Calculated properties

Calculations on Si11As6H6F4 in P3 with DFT-r2SCAN yield a density of 2.66 g/cm³, an energy above competing phases of 49 meV/atom and a cohesive energy of 3.82 eV/atom. Calculations on orthorhombic InSi2P in Pmm2 with r2SCAN+rVV10 (remark: without LO-TO splitting) yield a highest zone-center phonon frequency of 492 cm-1. With DFT-r2SCAN, we obtain for a (1 0 5) slab of tetragonal VW2Si6 (vanadium tungsten silicide) in I4/mmm a surface energy of 2.40 J/m2. Calculations on a (0 0 1)-oriented triclinic PdSi4O9N2 surface in P-1 with r2SCAN+rVV10 yield a surface energy of 0.48 J/m2.